Computed values

compound  space group  case  functional  remark  result
MnAgF5  #15  -  DFT (r2SCAN)  -  max. atomic moment 2.64 μB; spontaneous magnetization 0.36 T; spin polarization ratio at the Fermi energy (absolute value) 100 %
VScBa2O6  #225  gap: HSE06, wavelength: 589, thickness: 500  r2SCAN+rVV10 with independent particles and HSE06's gap, where absorption reaches 1 per μm  by direct transitions alone, 0.30 eV above the indirect gap  optical absorption edge taken at α = 1 μm⁻¹ 3.01 eV